Simulation summary

| Formula | Case | Functional | Remark | Core-level Pt 4f7/2 binding-energy shift (relative to Pt bonded to 8 C in gaseous Pt(MeCp)Me3) [eV] |
|---|---|---|---|---|
| pristine GaN(10-10) | Pt atom (in C8H13Pt; bonded to 4 C, and to N and Ga of the surface) of reacted Pt(MeCp)Me3 (split into C8H13Pt (on Ga and N) and CH3 (on Ga)), coverage 1.01 per nm² | PBEsol ΔSCF on r2SCAN+rVV10 geometries | not checked against measurements; other products may be lower; less sure for a transition metal in a compound | -0.99 |